crystal  space group  system  method  remark  result
a-In-Ga-O (cation ratio In:Ga = 1:5)  -  O atom (bonded to 3 Ga; to 4 Ga without the defect; 3.64 Å from the defect) at an O vacancy holding one H (charge +1; as H on metal; the missing O was bonded to 1 In and 2 Ga; nearest metals Ga at 1.7 Å, In at 2.2 Å, Ga at 2.8 Å, Ga at 3.0 Å and Ga at 3.3 Å)  r²SCAN  such values missed their lab check; a learned potential made the glass; includes a lasting rearrangement of the glass  oxygen-17 quadrupolar coupling C_Q 4.17 MHz; η (EFG) 0.87
a-Ga-Zn-O (cation ratio Ga:Zn = 1:1)  -  O atom (bonded to 2 Ga; 2.82 Å from the defect) at interstitial H (charge -1; as H on metal; nearest metals Zn at 1.6 Å, Zn at 1.8 Å, Ga at 3.1 Å, Ga at 3.1 Å and Zn at 3.3 Å)  HSE06 on r2SCAN geometries  such values missed their lab check; a learned potential made the glass; usually not the lowest form at this charge  oxygen-17 quadrupolar coupling C_Q -6.69 MHz
free-standing (001) slab of polar orthorhombic (Pca21) Hf0.5Zr0.5O2 with 6 cation layers  -  c is the polar axis, cation planes alternate between Hf and Zr, top and bottom surfaces each gain 1 H2O per cell (26 Å²), face names follow the as-cut polarization  r2SCAN+rVV10  not checked against measurements; the film left that phase as it relaxed, and what it became depends on the search  excess stress per surface transverse to the 5.04 Å cell edge (positive values tensile) 3.11 N/m; absolute excess shear stress per surface along the 5.04 Å lattice vector 0.90 N/m
wurtzite AlN  P63mc  B on Al's site next to Sc on Al's site, charge 0, C1 symmetry  PBEsol at r2SCAN's lattice  -  ⟨d(B–N)⟩ over 3 N neighbors of the defect B 1.644 Å